Computed values

compound; case; theory; remark; result
Ti(CH3)Cl adsorbed on the Si/Ti-terminated Ti5Si3(0001) surface; -; RPBE//rev-vdW-DF2; "the same calculation in rev-vdW-DF2 missed its lab check; the program warned about an electronic state"; formation energy ΔE_f with respect to solid titanium and gaseous CH4, HCl and H2 -1.76 eV
SiBrCl on a tetragonal MoSi2(110) surface terminated by both Mo and Si atoms; -; RPBE//rev-vdW-DF2; "the same calculation in rev-vdW-DF2 missed its lab check; some starts fell apart, so it may be short-lived"; E_form using HCl, SiH4, HBr and H2 gases as references -1.95 eV
O vacancy near the interface of amorphous Al2O3 on single-layer MoS2; Al2O3 (amorphous), 1.5 Å in from interface 1, site with aluminum coordination 3, μ_e at the valence band top of MoS2 (monolayer), energy referred to O2 molecules; HSE06+D3(BJ); "one site in one model; includes a wider rearrangement of the stack; not converged with the cell's size; a lower structure may be missing; not checked against measurements"; formation energy of the +2 charge state 0.56 eV
CH3O adsorbed on Ir(111) precovered with 2.9 PF3 per nm²; 1.03 nm² cell; optB88-vdW//rev-vdW-DF2; the same calculation in rev-vdW-DF2 missed its lab check on clean surfaces; "formation energy w.r.t. CH4(g) + H2O(g) + H2(g) 1.01 eV; change in adsorbate binding energy from the clean surface (positive = weakened, negative = strengthened) -0.06 eV"
oxygen vacancy (V_O) close to the interface between amorphous La2O3 and amorphous SiO2; 4.9 Å into the amorphous La2O3 from interface 1, site bonded to 4 La, E_F at the VBM of amorphous La2O3, vs. O2 molecules; r²SCAN; "one site in one model; includes a wider rearrangement of the stack; not converged with the cell's size; a lower structure may be missing; not checked against measurements"; formation energy of the +2 charge state -0.72 eV
SiH3SiH2 adsorbed on Si-terminated IrSi(011) (axes b < a < c) carrying 8.9 preadsorbed Cl per nm²; 1.57 nm² surface supercell; r2SCAN+rVV10//rev-vdW-DF2; the same calculation in rev-vdW-DF2 missed its lab check on clean surfaces; E_f (vs. SiH4(g), H2(g)) -1.44 eV
Co(acac) adsorbed on Co/Si-terminated CoSi2(110); acac: acetylacetonate; RPBE//rev-vdW-DF2; the same calculation in rev-vdW-DF2 missed its lab check; formation energy ΔE_f with respect to solid cobalt and gaseous CH4, H2O and H2 5.42 eV
Sc(CH3NCH2)(N(CH3)2) adsorbed on Sc/Si-terminated ScSi(010) (axes c < a < b); -; RPBE//rev-vdW-DF2; the same calculation in rev-vdW-DF2 missed its lab check; formation energy ΔE_f with respect to solid scandium and gaseous CH4, NH3 and H2 3.05 eV